| Formula | Space group | Theory | Volume [Å³/atom] |
|---|---|---|---|
| Li2YBiI6 | P21/m | r2SCAN | 37.4 |
| hexagonal Ti3Re3Si2B | P-62m | r2SCAN | 13.4 |
| rhombohedral YU2S2 | R-3m | r2SCAN | 19.9 |
| orthorhombic ZrMnGe | Pnma | PBE | 16.6 |
| rhombohedral AgGa3SiSe2 | R3m | PBE | 23.3 |
| TiP | P63/mmc | PBE | 15.5 |
| Ra2ZnWO6 | R-3m | r2SCAN | 14.5 |
| Ba2HfSnO6 | Fm-3m | PBE | 14.7 |
| WFe4CoAl4 | P4/m | r2SCAN | 11.8 |
| Y3Ir2Ge3 | Cmcm | r2SCAN | 20.1 |
| triclinic LiMo2O4 | P-1 | r2SCAN | 10.7 |
| Ba5Te4S | R-3m | PBE | 41.7 |